We ran HISS on Sb substituting for Se (next to 4 Cd) in MgCd4Se5 in I-4 (1 in 15) and found that its computed largest Eg near the Fermi energy is 0.856 eV, its computed energy separation between the highest filled and lowest empty states is 0.699 eV, its total spin moment per cell is 1 Bohr magnetons and its largest single-site spin moment (m_max) is 0.347 Bohr magnetons. We ran vdW-DF-C09 on CrFeGeRu in R3m and found that its computed energy separation between the highest filled and lowest empty states is 0.115 eV. We ran HSE on neutral Cu at an interstitial site (Cuᵢ) in strontium hexafluorogermanate in R-3 (32-atom supercell, elemental reference states) (remark: doubtful: it includes the strain energy of another functional's geometry) and found that its ΔEf is 2.75 eV. We ran HSE on a Sb-for-Pt substitution (Sb_Pt) in calcium hexafluoroplatinate(IV) in R-3 (site fraction 1/4) and found that its computed largest Eg near the Fermi energy is 2.570 eV, its computed energy separation between the highest filled and lowest empty states is 1.463 eV, its total spin moment per cell is 1 Bohr magnetons and its largest single-site spin moment (m_max) is 0.420 Bohr magnetons. When a (11-20)-oriented surface of GaLaPd₂ in R-3m (13.1 Å thick film) is calculated with r²SCAN, the DOS near EF (about ±0.2 eV) is 0.574 states/eV per atom. When a 2D sheet of Ga₃In₃SeTe₅ in Cm (thickness of 2 layers) is calculated with DFT-LDA (remark: doubtful), the ionization potential (IP) is 5.09 eV. We ran HSE on a Pt-for-In substitution (Pt_In) in D022 InPd₃ (site fraction 1/8) and found that its DOS near EF (about ±0.4 eV) is 0.422 states/eV per atom. We ran r²SCAN on an Ag-for-Ru substitution (Ag_Ru) in Al₅Rh₄Ru in P4/mmm (site fraction 1/4) and found that its ΔE_sub is 1.61 eV.